Simulation summary

| Formula | Case | Theory | Remark | Result | measured |
|---|---|---|---|---|---|
| 1L MoTe2 contacted by TaN(100) | - | r2SCAN+rVV10 with HSE06 band edges | this method failed a lab check: a barrier's change between two contacts, against spectra | Schottky barrier to the conduction band 0.463 eV; Schottky barrier to the valence band 0.913 eV | - |
| hexagonal MoC(10-10)/cubic ZnSe(100) interface | - | r2SCAN+rVV10 with HSE06 band edges | this method failed a lab check: a barrier's change between two metals on one substrate | Schottky barrier to the conduction band 0.82 eV; Schottky barrier to the valence band 1.53 eV | - |
| Zn(0001) coating on spinel-type MgGa2O4(001) | - | r2SCAN+rVV10 with HSE06 band edges | - | Schottky barrier to the conduction band 1.37 eV | - |
| amorphous Zr0.8Si0.2O1.71N0.19 on GaN | - | r2SCAN with hybrid band edges | a learned potential made the glass; this method failed a lab check: barrier for electrons | band offset CBM(insulator) − CBM(semiconductor) 1.491 eV | - |
| rhombohedral As(0001)/zinc-blende BN(110) interface | - | r2SCAN+rVV10 with HSE06 band edges | this method failed a lab check: a barrier's change between two metals on one substrate | Schottky barrier to the conduction band 2.00 eV; Schottky barrier to the valence band 3.79 eV | - |
| VNi2 on β-Ga2O3(010) | - | r2SCAN with HSE06 band edges | this method failed its lab check | Schottky barrier to the conduction band 0.40 eV; Schottky barrier to the valence band 3.79 eV | - |
| anti-ThCr2Si2-type La2BiO2(103)/cubic AlAs(110) interface | - | r2SCAN+rVV10 with HSE06 band edges | this method failed a lab check: a barrier's change between two metals on one substrate | Schottky barrier to the conduction band 1.19 eV; Schottky barrier to the valence band 0.79 eV | - |
| TiSi deposited on Si(110), with H segregated at the interface | - | r2SCAN with HSE06 band edges | this method failed its lab check | Schottky barrier to the conduction band 0.45 eV; Schottky barrier to the valence band 0.67 eV | - |
| Ga substituting for Si at the NiSi(001)/Si(001) interface | 1.12×10¹⁴ per cm² | DFT-r2SCAN | an idealized interface; this method failed its lab check | n-type SBH 0.62 eV; SBH for holes 0.16 eV | - |
| hexagonal Tb(10-10)/cubic GaAs(100) interface | - | r2SCAN+rVV10 with HSE06 band edges | this method failed a lab check: a barrier's change between two metals on one substrate; 4f levels left out | Schottky barrier to the conduction band 0.70 eV; Schottky barrier to the valence band 0.61 eV | Tb on GaAs: Schottky barrier for electrons = 0.75 eV (film, 1e+16 carriers per cm³, MOCVD-grown GaAs, metal deposited in UHV, I-V) |
| Cmcm YSi(111) on Cm InGa3N4(010) [wurtzite (11-20)] | - | r2SCAN+rVV10 with HSE06 band edges | this method failed a lab check: a barrier's change between two metals on one substrate | Schottky barrier to the conduction band 0.13 eV; Schottky barrier to the valence band 2.05 eV | - |
| tetragonal Zr5Te4(110)/zircon-type ZrSiO4(110) interface | - | r2SCAN+rVV10 with HSE06 band edges | this method failed a lab check: a barrier's change between two metals on one substrate | Schottky barrier to the conduction band 1.24 eV; Schottky barrier to the valence band 5.25 eV | - |